Simulation summary

When the (11-20) surface of trigonal Cd3S2Se (P3m1) (4.3 Å thick film) is calculated with DFT-PBEsol, the electron affinity (EA) is 3.78 eV.